Computed values

rVV10 predicts that a 2D form of ScInS₃ (Cmc2₁) (1 layer) has an electron affinity of 4.76 eV.
DFT (LDA) predicts that the (100) surface plane of LiMgBN₂ (I4̄m2) (15.1 Å film) has an electron affinity of 2.60 eV.
DFT (r2SCAN) predicts that the (112̄0) surface plane of MgCd₃S₂Se₂ (R3m) (6.3 Å film) has an electron affinity of 3.75 eV.
DFT (r2SCAN) gives the (110) surface plane of Ba₃ZnN₂O (P4/mmm) (14.4 Å film) an electron affinity of 1.80 eV.
rev-vdW-DF2 gives the (100) surface plane of Ag₂SnSTe₂ (Cmc2₁) (6.6 Å film) an electron affinity of 4.42 eV.
HISS predicts that the (100) surface of Na2MgSnSe4 (I-4) (6.9 Å film) has an electron affinity of 3.58 eV.
r²SCAN+D3(BJ)-ATM gives the (001) surface of CdHfF6 (Fm-3m) (4.2 Å film) an electron affinity of 4.47 eV.
hybrid DFT (HSE06) predicts that the (100) surface of Cd4HgTe5 (I-4m2) (6.9 Å film) has an electron affinity of 3.66 eV.
DFT (r2SCAN) predicts that the (010) surface plane of RbNa₂H₃ (Immm) (9.5 Å film) has an electron affinity of 0.48 eV.
r²SCAN+D3(BJ) predicts that a 2D form of NiO₂ (P6₃mc) (2 layers) has an electron affinity of 7.02 eV.
HSE06+D3 gives a sheet of Mg3H4Si2O9 (P31m) (1 layer) (remark: doubtful) an electron affinity of 0.62 eV.
MVS predicts that the (110) surface plane of B₂CS (I4̄2d) (7.3 Å film) has an electron affinity of 4.18 eV.
HISS gives the (010) surface plane of Pb₃CdSeTe₃ (Amm2) (17.6 Å film) an electron affinity of 3.69 eV.
hybrid DFT (HSE06) predicts that the (101̄0) surface plane of Pb₂Sn₂S₃Se (R3̄m) (4.8 Å film) has an electron affinity of 3.95 eV.
DFT (r2SCAN) gives the (010) surface plane of Cs₂TlAs (Amm2) (5.6 Å film) an electron affinity of 0.80 eV.
HISS predicts that the (100) surface plane of Ga₃Al₂P₅ (Imm2) (5.8 Å film) has an electron affinity of 4.89 eV.